Calculated properties

Ca₅N₂S₂ in C2/m, No. 12 | r2SCAN | static dielectric constant 15.0
GdY15O24 in C2 | r²SCAN and HSE06 | static dielectric constant 12.6
AgGa₅S₈ in P4̄2m, No. 111 | r2SCAN | static dielectric constant 8.8
trirutile NiTa₂O₆ | PBEsol+U | static dielectric constant 30.6 [expt.: static permittivity 25 (ceramic, microwave frequency)]
Zn2ScAsO6 in C2/c | r2SCAN | static dielectric constant 14.7
CrAsO₄ in Cmmm, No. 65 | r²SCAN+U and HSE06 | static dielectric constant 12.0
Cr4V2O9 in P-3c1 | r²SCAN+U and HSE06 | static dielectric constant 12.7
Ca₂Zr₃O₈ in C2/m, No. 12 | r2SCAN | static dielectric constant 16.3